Task: estimate the r²SCAN result for In3Au2IrZr2Hf (Amm2).
Answer: wavelength of the reflectance dip 410 nm and reflectivity at the dip wavelength 42 %

Q: What does r2SCAN+rVV10 give for Ag4ICl8 (C2/m)?
A: The number of electrons in occupied 4d states per Ag atom is 9.8, the normalized first moment of the occupied Ag 4d projected density of states about EF is -2.69 eV, the number of electrons in occupied 5p states per I atom is 4.0, the number of electrons in occupied 3p states per Cl atom is 5.5 and the normalized first moment of the occupied Cl 3p projected density of states about EF is -3.07 eV.

Q: What does r2SCAN+U give for V4CrCuO12 (C2)?
A: The number of electrons in occupied 2p states per O atom is 4.8 and the mean energy of the filled oxygen 2p states measured from the valence band edge is -4.71 eV.

Task: estimate the r²SCAN result for Hg3CaCs4F12 (Im-3m).
Answer: nearest-neighbour Ca–F distance 2.25 angstrom, nearest-neighbour Hg–F distance 2.28 angstrom and nearest-neighbour Cs–F distance 3.23 angstrom

Q: What does r²SCAN give for Ba3AuIn (Fmmm)?
A: The real part of the dielectric function at 633 nm is -3.0 and the dielectric loss factor ε″ at 633 nm wavelength is 11.

Q: What does r²SCAN give for CuIrTi6 (I4/mmm)?
A: The nearest-neighbour Ti–Cu distance is 2.66 angstrom, the nearest-neighbour Ti–Ir distance is 2.66 angstrom and the shortest Ti–Ti distance is 2.83 angstrom.

Q: What does r²SCAN give for GaAuTi2 (P4/mmm)?
A: The nearest-neighbour Au–Ga distance is 2.84 angstrom and the shortest Ti–Ti distance is 2.84 angstrom.

Q: What does r²SCAN give for Au4Ag3Ge (I4/mmm)?
A: The unscreened plasma frequency is 6.05 eV, the rms band velocity at the Fermi level is 9.46 ×10⁵ m/s, the product of electrical resistivity ρ and carrier mean free path λ is 13.5 ×10⁻¹⁶ Ω m², the smallest principal plasma frequency is 5.21 eV, the maximum plasma energy ħω_p is 6.43 eV and the ρλ product along the best axis is 12.1 ×10⁻¹⁶ Ω m².